First-principles data

Task: estimate the GGA-PBEsol result for a substitutional manganese dopant (Mn_Co) in hcp Co (P6₃/mmc).
Answer: local moment of the impurity atom -2.4 Bohr magnetons and difference in total spin moment between the defective and perfect supercells, M(defect) − M(perfect) -6.5 Bohr magnetons

Q: What does r²SCAN give for a substitutional manganese dopant (Mn_Rh) in Rh?
A: The local moment of the impurity atom is 3.6 Bohr magnetons and the difference in total spin moment between the defective and perfect supercells, M(defect) − M(perfect) is 2.0 Bohr magnetons.

Task: estimate the RPBE result for a substitutional silicon dopant (Si_Ni) in Ni.
Answer: local moment of the impurity atom -0.1 Bohr magnetons and difference in total spin moment between the defective and perfect supercells, M(defect) − M(perfect) -2.5 Bohr magnetons

Task: estimate the GGA-PBEsol result for the complex formed by a substitutional manganese dopant and a single vacancy (Mn_Ru–V_Ru) in Ru (at the lowest point of the migration energy curve).
Answer: local moment of the impurity atom 1.7 Bohr magnetons and difference in total spin moment between the defective and perfect supercells, M(defect) − M(perfect) 1.4 Bohr magnetons

Q: What does GGA-PBEsol give for a substitutional aluminum dopant (Al_Fe) in bcc Fe?
A: The local moment of the impurity atom is 0.0 Bohr magnetons and the difference in total spin moment between the defective and perfect supercells, M(defect) − M(perfect) is -3.5 Bohr magnetons.

Q: What does r²SCAN give for Mn on Au's site next to a vacancy of Au in Au (Fm-3m) (in the lowest form on its migration path)?
A: The local moment of the impurity atom is 4.3 Bohr magnetons and the difference in total spin moment between the defective and perfect supercells, M(defect) − M(perfect) is 4.8 Bohr magnetons.

Q: What does r²SCAN give for In on Ti's site next to a vacancy of Ti in α-Ti (P63/mmc) (in the lowest form on its migration path)?
A: The local moment of the impurity atom is 0.0 Bohr magnetons and the difference in total spin moment between the defective and perfect supercells, M(defect) − M(perfect) is 0.8 Bohr magnetons.

Task: estimate the GGA-PBEsol result for the complex formed by a substitutional manganese dopant and a single vacancy (Mn_Ir–V_Ir) in Ir (at the lowest point of the migration energy curve).
Answer: local moment of the impurity atom 2.5 Bohr magnetons and difference in total spin moment between the defective and perfect supercells, M(defect) − M(perfect) 2.0 Bohr magnetons